First-principles data

compound & symmetry & system & theory & result \\
\hline
In2SeS & P-6m2 & - & PBE+D3(BJ) & mean atomic volume 28 A^3/atom \\
Hf$_4$C$_3$N & Pm$\bar{3}$m & - & DFT (PBEsol) & average DOS within approximately ±0.2 eV of the Fermi level 0.174 states/eV per atom \\
Y$_2$CdSe$_4$ & P$\bar{6}$m2 & at 1.5 gigapascals & DFT (PBEsol) & calculated smallest valence-to-conduction band gap at the same k-point 1.144 eV \\
Cs$_4$I$_3$Br & Im$\bar{3}$m & at 1.5 gigapascals & hybrid DFT (HSE06) & calculated smallest valence-to-conduction band gap at the same k-point 4.828 eV \\
Ga2AsBi & P-4m2 & - & hybrid DFT (HSE06) & calculated band gap 0.0 eV \\
NbW$_2$SiGe$_5$ & Cm & - & DFT (PBEsol) & mean atomic volume 15 A^3/atom \\
Ti5WC3 & Cm & - & DFT (PBEsol) & E$_f$ -0.6 eV/atom \\
ZrSSe & - & two-dimensional crystal, biaxial in-plane strain ε = +2% & DFT (r2SCAN) & effective mass of electrons 0.51 m0 \\